At the DFT-r2SCAN level, Hf2HgTi in P4/mmm, tetragonal shows a mean density of states in a window of roughly ±0.2 eV centred on E_F of 0.992 states/eV per atom and an average electron speed at the Fermi level of 2.674 10⁵ m/s.
At the PBEsol+SOC level, LaRu2Sb2 in I4/mmm, tetragonal shows a mean density of states in a window of roughly ±0.2 eV centred on E_F of 0.515 states/eV per atom.
According to DFT (LDA), SSiY2 in P4/mmm, tetragonal has a mean density of states in a window of roughly ±0.2 eV centred on E_F of 0.211 states/eV per atom, an average electron speed at the Fermi level of 5.698 10⁵ m/s, a Voigt–Reuss–Hill shear modulus of 56.12 GPa, a Young's modulus (Voigt–Reuss–Hill average) of 139.7 GPa, an elastic stiffness coefficient c11 of 152.2 GPa and an elastic stiffness coefficient c12 of 94.86 GPa.
At the rVV10 level, NbS4Te2W2 in Cm, monoclinic (pressurized to 4.5 GPa) shows a mean density of states in a window of roughly ±0.2 eV centred on E_F of 0.446 states/eV per atom.
At the HSEsol level, NiRu5 in P-6m2, hexagonal (pressurized to 20 GPa) shows a mean density of states in a window of roughly ±0.2 eV centred on E_F of 0.620 states/eV per atom.
According to DFT-PBEsol, MgSe2 in R-3m, rhombohedral ((0001) biaxial strain, ε = +3.6%) has a mean density of states in a window of roughly ±0.2 eV centred on E_F of 0.068 states/eV per atom, an E_strain of 16.52 meV/atom and an average of the two in-plane principal stresses (tension taken as positive) of 2.837 GPa.
According to BEEF-vdW, MoVZr2 in Fm-3m, cubic (remark: not the ground state) has a mean density of states in a window of roughly ±0.2 eV centred on E_F of 1.177 states/eV per atom, an average electron speed at the Fermi level of 3.833 10⁵ m/s, a spin polarisation of the electronic states near the Fermi level of -4.67 %, a Voigt–Reuss–Hill shear modulus of 39.37 GPa, a Young's modulus (Voigt–Reuss–Hill average) of 106.9 GPa and an elastic stiffness coefficient c11 of 188.3 GPa.
At the LDA (VWN) level, CaTi2N3 in Immm shows a mean density of states in a window of roughly ±0.2 eV centred on E_F of 0.374 states/eV per atom.
According to DFT-r2SCAN, TaSi in P213 has a mean density of states in a window of roughly ±0.2 eV centred on E_F of 0.287 states/eV per atom.
At the DFT-PBEsol level, LaNi2ScSn2 in P-3m1, trigonal (shear strain of +0.75% between the [11-20] and [0001] directions) shows a mean density of states in a window of roughly ±0.2 eV centred on E_F of 0.490 states/eV per atom, an E_strain of 0.176 meV/atom and a σ_shear of 0.371 GPa.
At the DFT-HSE06 level, MoS6V2 in R-3, rhombohedral (+2.4% strain along [11-20], no Poisson relaxation) shows a mean density of states in a window of roughly ±0.2 eV centred on E_F of 0.474 states/eV per atom.
At the DFT-PBEsol level, Cu8Ru in I4/mmm, tetragonal (pressurized to 6 GPa) shows a mean density of states in a window of roughly ±0.2 eV centred on E_F of 0.665 states/eV per atom.
According to rMS-RPBEl, Ta5W in Cmmm has a mean density of states in a window of roughly ±0.2 eV centred on E_F of 1.110 states/eV per atom.
At the DFT-r2SCAN level, BaAu2 in P6/mmm shows a mean density of states in a window of roughly ±0.2 eV centred on E_F of 0.314 states/eV per atom.
According to DFT-PBEsol, AuCuSn in I4/mmm, tetragonal ((001) biaxial strain, ε = +1.5%) has a mean density of states in a window of roughly ±0.2 eV centred on E_F of 0.300 states/eV per atom and an average of the two in-plane principal stresses (tension taken as positive) of 1.399 GPa.
At the DFT-HSE06 level, GeLuTi in P4/nmm, tetragonal shows a mean density of states in a window of roughly ±0.2 eV centred on E_F of 0.578 states/eV per atom.
According to DFT (LDA), AsBaPt2 in I-42d, tetragonal (pressurized to 0.5 GPa) (remark: doubtful) has a mean density of states in a window of roughly ±0.2 eV centred on E_F of 0.320 states/eV per atom.
At the DFT-r2SCAN level, 1T-palladium diselenide shows a mean density of states in a window of roughly ±0.2 eV centred on E_F of 0.376 states/eV per atom.
At the r2SCAN+SOC level, Ca2HfP3SbZr in Pm, monoclinic (biaxially strained by +1% in the (001) plane, cell otherwise fixed) shows a mean density of states in a window of roughly ±0.2 eV centred on E_F of 0.135 states/eV per atom.
At the r2SCAN+rVV10 level, Ag2Au3 in C2/m, monoclinic ((001) biaxial strain, ε = -2.4%) shows a mean density of states in a window of roughly ±0.2 eV centred on E_F of 0.264 states/eV per atom and an average of the two in-plane principal stresses (tension taken as positive) of -2.912 GPa.
At the r2SCAN+SOC level, CoZn in Pm-3m, cubic shows a mean density of states in a window of roughly ±0.2 eV centred on E_F of 1.564 states/eV per atom and a maximum absolute site-resolved orbital moment m_orb of 0.094 μB.
At the DFT (LDA) level, S2Se4Zr3 in P3m1, trigonal (same cell size and shape as Ti3S2Se4) shows a mean density of states in a window of roughly ±0.2 eV centred on E_F of 0.239 states/eV per atom.
According to DFT-r2SCAN, Au3BiInSn in R3, rhombohedral (shear strain of +5.4% between the [11-20] and [1-100] directions) has a mean density of states in a window of roughly ±0.2 eV centred on E_F of 0.391 states/eV per atom, an E_strain of 1.502 meV/atom and a σ_shear of 0.438 GPa.
According to MS2, Al4AuMg in C2/m, monoclinic has a mean density of states in a window of roughly ±0.2 eV centred on E_F of 0.349 states/eV per atom.